{"formula": "WHfTiO₆", "sg": "P1", "xc": "LDA", "calculated energy gap [eV]": 0.0}
{"formula": "CaIn₂Se₄", "sg": "I422", "xc": "r2SCAN+D3(BJ)", "calculated energy gap [eV]": 2.1}